Simulation summary

* amorphous Si4O5N2, one Xe atom, at one cell's bottleneck, in a ring of 7 Si, 2 N and 5 O atoms, centred 1.6 Å from the nearest atom of the undisturbed glass, closest contact Xe to O 2.56 Å, at the transition state: r2SCAN+rVV10 (remark: a learned potential made the glass) highest harmonic eigenfrequency of the guest with the glass immobilised 200 cm-1, 2nd highest harmonic normal-mode frequency of the gas species with the glass network fixed 120 cm-1
* a-C:H (36 at.% H, C₉₆H₅₄), one HCl molecule, at one cell's bottleneck, in a ring of 17 C atoms, centred 1.51 Å from the nearest atom of the undisturbed glass, closest contact H to C 1.92 Å, at the transition state: r2SCAN+rVV10 (remark: the glass is a bond-switching model; for the intact gas, which may also react with the glass) highest harmonic eigenfrequency of the guest with the glass immobilised 2400 cm-1, 2nd highest harmonic normal-mode frequency of the gas species with the glass network fixed 640 cm-1, 3rd highest harmonic eigenfrequency of the guest with the glass immobilised 490 cm-1, 4th largest harmonic wavenumber of the guest species with the host immobilized 290 cm-1, 5th largest harmonic wavenumber of the guest species with the host immobilized 260 cm-1